Calculated properties

When Rh substituting for In in TlSe-type InGaTe2 (space group I4/mcm) (1 in 8) is calculated with LC-ωPBE (remark: doubtful: the cell isn't fully relaxed), the theoretical largest gap near E_F is 4.234 eV, the theoretical occupied-unoccupied gap is 4.234 eV, the M_tot per cell is 2 Bohr magnetons and the largest local magnetic moment (spin contribution) is 1.877 Bohr magnetons. We ran DFT-HSE06 on a Ge-for-In substitution (next to 2 As and 2 P) in In3Ga3PAs5 (space group Pm, no. 6) (1 in 6) and found that its theoretical largest gap near E_F is 0.411 eV and its theoretical occupied-unoccupied gap is 0.000 eV.